DFT results

* SrSnAs (P4/nmm, No. 129): PBEsol electron-phonon resistivity at 300 K along the direction of highest conductivity 32.09 uOhm cm, ρ_max/ρ_min over crystal directions 3.50, phonon-limited electrical resistivity at 77 K from the Ziman formula 9.26 uOhm cm, temperature coefficient of the phonon-limited resistivity at 300 K 0.34 % per K, electron mean free time in the Drude model at 300 K 7.2 fs, PBEsol plasma energy 4.03 eV
* Li2NiMnO4 (P2/c, No. 13): harmonic phonons (r2SCAN+U, with PBEsol+U's Born charges) minimum Γ-point optical phonon frequency using r2SCAN with a Hubbard U correction (imaginary modes negative) 183 cm⁻¹, highest zone-centre mode frequency from r²SCAN+U, neglecting LO–TO splitting 629 cm⁻¹, r2SCAN+U frequency of the lowest cell-doubling zone-boundary phonon (imaginary modes listed as negative) 84 cm⁻¹, frequency of the most unstable phonon mode from r²SCAN+U (negative, or 0 if all modes are stable) 0 cm⁻¹, maximum phonon frequency ω_max calculated with r²SCAN+U 685 cm⁻¹, r²SCAN+U mean phonon frequency ⟨ω⟩ 384 cm⁻¹
* TlFeSe2 (C2/m, No. 12): r2SCAN+rVV10 formation energy -0.46 eV per atom
* TlBiTi2O6 (R3m, No. 160): HSE06 calculated E_gap 2.22 eV